First-principles data

Task: estimate the GGA-PBE result for Hf5Sb4 [P63/mcm, no. 193].
Answer: unit-cell edge length a 8.780 Å and c 5.901 Å

Q: What does DFT-LDA give for SnGeTe2 [Cm] (remark: doubtful: it includes the strain energy of another functional's geometry)?
A: The formation enthalpy is -0.19 eV atom⁻¹.

Q: What does EAM (force field) give for Fe2CoPd [P4/mmm]?
A: The lowest q = 0 optical phonon frequency ν_opt (minus sign if imaginary) is 127.7 cm⁻¹.

Task: estimate the DFT-LDA result for Fe2AsCl [P4mm, no. 99].
Answer: electronic density of states near the Fermi level (within about 0.2 eV) 0.565 states/eV per atom, mean Fermi velocity ⟨vF⟩ 2.622 10⁵ m/s, spin polarisation in the vicinity of the Fermi level -1.24 % and highest spin magnetic moment among all atomic sites 2.192 μB